Computed values

We ran r2SCAN+rVV10 on C₁₅H₁₀F₂N₂O₅ (Pc, #7) and found that its minimum hydrogen–nitrogen bond distance d_min is 1.02 angstrom, its minimum carbon–hydrogen bond distance d_min is 1.08 angstrom, its minimum carbon–oxygen bond distance d_min is 1.22 angstrom, its minimum oxygen–nitrogen bond distance d_min is 1.22 angstrom, its minimum carbon–fluorine bond distance d_min is 1.33 angstrom and its first-neighbor distance r(C–C) is 1.38 angstrom.

When Nb₂Mn₃Ni (R3̄m, #166) is calculated with r2SCAN meta-GGA, the minimum manganese–nickel bond distance d_min is 2.46 angstrom and the minimum niobium–manganese bond distance d_min is 2.89 angstrom.

We ran r2SCAN meta-GGA on MnPd12In3 (P4/mmm) and found that its minimum manganese–palladium bond distance d_min is 2.74 angstrom, its first-neighbor distance r(Pd–Pd) is 2.74 angstrom and its minimum palladium–indium bond distance d_min is 2.81 angstrom.

When Y₂Fe₂Si₂C (C2/m, #12) is calculated with r2SCAN meta-GGA, the minimum iron–carbon bond distance d_min is 1.79 angstrom, the minimum iron–silicon bond distance d_min is 2.30 angstrom and the minimum yttrium–carbon bond distance d_min is 2.58 angstrom.